CaLuAlO4 in Pnma, site: Lu; r2SCAN+U, at the ground state's structure; estimated depth of Ce³⁺'s 5d level below the conduction band 0.06 eV
LiSr4B3N6 in Im-3m; r2SCAN+U, at the ground state's structure; estimated depth of Ce³⁺'s 5d level below the conduction band 0.05 eV